Simulation summary

Calculations on D1a Ni4Mo (structure optimized with r2SCAN) with LAK yield a ρλ along the a axis at constant λ of 12.4 ×10⁻¹⁶ Ω m², a ρλ along the c axis at constant λ of 8.94 ×10⁻¹⁶ Ω m² and a ρ×λ figure of merit (constant mean free path, from the isotropic average of the conductivity tensor) of 11.0 ×10⁻¹⁶ Ω m².
With HSE06 ΔSCF on r2SCAN+rVV10 geometries, we obtain for a Mo atom (bonded to 6 F, and to O of the surface) of intact adsorbed MoF6 on amorphous InGaZnO4 with 6.9 OH per nm² (coverage 0.86 per nm²) (remark: its lab check passed, but had no case like this; one small patch, and a learned potential made the glass; the surface is metastable, as it has a lower form; its calibration, in a metal, may not carry over; at best metastable, as a reacted form is lower; a bond of the surface opens; less sure, as electrons probably drifted into a level that the hole pulls down; functionals disagree widely; less sure for a transition metal in a compound) an E_B(Mo 3d5/2) (adsorbate-free surface E_vac = 0, calibrated to one experimental line) of 240.05 eV.
With HSE06 ΔSCF on r2SCAN geometries, we obtain for an In atom (with a share of the trapped electrons; neighbours O at 2.16, 2.20, 2.30 and 2.37 Å; nearest metal In at 2.81 Å; 4.07 Å from the defect) at interstitial H (charge -1; as a hydroxyl; nearest metals In at 2.6 Å, In at 2.7 Å, In at 3.0 Å, In at 3.0 Å and In at 3.1 Å) in a-InGaZnO (In:Ga:Zn = 3:1:2) (remark: not checked against measurements; a learned potential made the glass; the structure isn't a minimum in HSE06; it may ionize in a larger cell; metals trap two of the electrons, and in HSE06 such forms are almost never as stable as charge +1; includes a lasting rearrangement of the glass; without the cell's charged background, about 0.2 eV higher per unit of positive charge) an In 3d binding energy relative to the average for indium in the defect-free film of -0.56 eV.
With harmonic transition-state theory on RPBE//rev-vdW-DF2, we obtain for the elementary step CH3CH* → CH3* + CH* on the Mo/N termination of β-Mo2N(001) a log₁₀ of the forward rate constant k_f (s⁻¹) at 200 °C of 6.8, a log₁₀ of the forward rate constant k_f (s⁻¹) at 300 °C of 7.9, a log₁₀ of the forward rate constant k_f (s⁻¹) at 400 °C of 8.8 and a log10 of the reverse reaction rate per site in s⁻¹ at unit coverages and 300 °C of 2.4.
Calculations on t-phase (P42/nmc) HfO2 with La dopants on 6.25% of cation sites and both compensating (1.56%) and uncompensated (3.12%) vacancies on the O sublattice (zero stress, one Hf30La2O61 special quasirandom structure (SQS)) with DFT (r2SCAN) (remark: not checked against measurements; the tetragonal cell is distorted, and is tetragonal only on average) yield a mean electronic dielectric constant of 5.03.
With ωB97X-D3(BJ), we obtain for gaseous HfCl3(NiPr2) (name: trichloro(diisopropylamido)hafnium) a shortest distance from the central hafnium atom to a ligand chlorine atom of 2.340 Å, a center-to-ligand d_max(Hf–Cl) of 2.355 Å, a hafnium–nitrogen distance of 1.970 Å, a Cl–Hf–Cl valence angle of 111 degrees and an angle between the Hf–Cl and Hf–N bonds of 108 degrees.
Calculations on an interstitial N atom neighboring an interstitial N atom in 4H-SiC (4H polytype, charge +1, spin 1/2, about C1 symmetry, nucleus: Si with 2 N at 1.67 to 1.73 Å and 3 C at 1.79 to 2.24 Å, 1.67 Å from the atom with the most spin) with DD-PBE0 on HSE06 geometries (remark: this charge is never the stable one) yield a Voronoi spin population of the atom of 0.009 electrons.
Calculations on scandium-doped wurtzite GaN (16.7% of cation sites) (zero stress, one Ga40Sc8N48 special quasirandom structure (SQS)) with r2SCAN+rVV10 yield a mean Born effective charge of Ga, ⊥ c of 2.67 e, a mean Z*_zz of Ga (z ∥ c) of 2.78 e, a mean Born effective charge of Sc, ⊥ c of 3.01 e, a mean Z*_zz of Sc (z ∥ c) of 3.28 e, a mean Born effective charge of N, ⊥ c of -2.72 e and a mean Z*_zz of N (z ∥ c) of -2.86 e.
With ωB97M-V//r2SCAN+rVV10, we obtain for 2,2,6,6-tetramethyl-3,5-heptanedione (enol) adsorbed on hydroxylated α-Al2O3(0001), with 15.3 bridging OH per nm² (adsorbed without dissociation, 0.73/nm²) (remark: not checked against measurements) an electronic adsorption energy ΔE_ads, exothermic negative of -1.11 eV.
With PBE0-D3(BJ), we obtain for the gas-phase reaction Hf(NHtBu)4 → Hf(NH2)(NHtBu)3 + Me2C=CH2 an absolute value of the TS imaginary frequency of 781 1/cm, a breaking C-H bond length in the transition state of 1.741 Å, a breaking N-C bond length in the transition state of 1.564 Å and a transition-state N-H bond length (bond being formed) of 1.122 Å.
With HISS, we obtain for an interstitial Ta atom in Si-I (spin state with total moment 3 μB for defect charge +2 and 2 μB for defect charge +1) (remark: the spin is unsure; this method missed its lab check) a charge-state transition level (+1/+2) referenced to the VBM of 0.49 eV and a charge-state transition level (+1/+2) under the CBM of 0.93 eV. As measured, Si (Fd-3m) has a defect level above the valence band of 0.19 eV (single crystal, for Ta, double donor, interstitial Ta, DLTS).
With PBE0-D3(BJ)/SMD//B3LYP-D4 with 12 explicit outer waters, we obtain for the conversion of [Ba(H2O)9]²⁺ to the neutral complex [Ba(C2O4)(H2O)8] in aqueous solution by uptake of C2O4²⁻ and loss of H2O (ligand, in any protonation state: oxalate) (remark: the same calculation in ωB97M-V/SMD missed its lab check; the method's mean absolute error on like measurements is 2.2 log units) a log10 of the stability constant at 25 °C of 3.2.
Calculations on a Ga atom (neighbours O at 1.81, 1.82 and 1.84 Å; nearest metal Ga at 2.75 Å; 2.63 Å from the defect) at an O vacancy (charge +1; the missing O was bonded to 3 Ga; nearest metals Ga at 1.5 Å, Ga at 2.2 Å, Ga at 2.6 Å, Zn at 3.3 Å and Ga at 3.3 Å) in amorphous Ga-Zn oxide (Ga:Zn = 2:1) with LAK on r2SCAN geometries (remark: not checked against measurements; a learned potential made the glass; the isotropic part lacks core polarization; this form is never the stable one in HSE06) yield a Ga-69 isotropic HFCC of 822 MHz, a smallest-magnitude principal component of the ⁶⁹Ga HFC tensor of 759 MHz, an intermediate-magnitude principal value of the ⁶⁹Ga hyperfine tensor of 761 MHz and a principal ⁶⁹Ga hyperfine coupling constant of largest magnitude of 944 MHz.
With ωB97M(2)//PBE0-D3(BJ), we obtain for the gas-phase reaction [BHMe2]2 → 2 BHMe2 (remark: not checked against measurements) an enthalpy of dissociation at 298 K of 100.4 kJ mol⁻¹.
With TASK on r2SCAN geometries, we obtain for 1.0×10²¹ cm⁻³ B-doped SiC (polytype 4H, P63mc, C-site dopant fraction 2.08%) (neutral dopant in a periodic supercell, quasi-cubic site with 4 Si neighbors, undoped r2SCAN lattice parameters, 3m site symmetry, without SOC) (remark: not checked against measurements; another form is close in energy, and other methods may prefer it; the mass is rough, as the band is strongly mixed) a doped-to-undoped band velocity ratio at the Fermi surface, corrected for supercell band folding of 0.76.
Calculations on the nickel–niobium neutral-atom pair in isolation (lowest state found, E(AB) − E(A) − E(B)) with scalar-relativistic Hartree-Fock (remark: not checked against measurements) yield an energy relative to the separated atoms at R = 2 Å of 2.931 eV.